gas-phase dissociation InCl2(dmae)⁻ → InCl(dmae) + Cl⁻, dmae: 2-dimethylaminoethoxo
functional: ωB97M-V//ωB97X-D3(BJ)
remark: not checked against measurements
ΔE of dissociation at 0 K: 1.72 eV

carbon–aluminum neutral-atom pair in isolation, lowest electronic state found, relative to the separate atoms
functional: scalar-relativistic r²SCAN
remark: not checked against measurements
interaction energy ΔE<sub>int</sub> at 0.3 Å: 866.4 eV
interaction energy ΔE<sub>int</sub> at 0.35 Å: 608.2 eV
interaction energy ΔE<sub>int</sub> at 0.4 Å: 433.8 eV
interaction energy ΔE<sub>int</sub> at 0.45 Å: 314.5 eV
interaction energy ΔE<sub>int</sub> at 0.5 Å: 231.9 eV
interaction energy ΔE<sub>int</sub> at 0.6 Å: 132.8 eV

amorphous gallium-zinc oxide (1:1 Ga:Zn), Ga atom (bonded to 4 O; 2.55 Å from the defect) at interstitial H (charge -1; as a hydroxyl; nearest metals Zn at 2.5 Å, Ga at 2.6 Å, Zn at 2.6 Å, Zn at 2.6 Å and Zn at 2.6 Å)
functional: r2SCAN
remark: such values missed their lab check; a learned potential made the glass; it may ionize in a larger cell; metals trap two of the electrons, and in HSE06 such forms are almost never as stable as charge +1; includes a lasting rearrangement of the glass
NQCC C_Q for Ga-71: -15.5 MHz
η (EFG): 0.63

CuAl<sub>2</sub> in I4/mcm, Cu–Al vacancy pair
functional: r2SCAN
remark: this method missed its lab check on diffusion in compounds
effective formation energy at 300 °C and exact stoichiometry: 2.00 eV